Simulation summary

| crystal | system | theory | ionization energy [eV] |
|---|---|---|---|
| ordered SnS0.5Se0.5 | ultrathin sheet, in the Ge2SSe lattice | PBE0@PBE | 4.80 |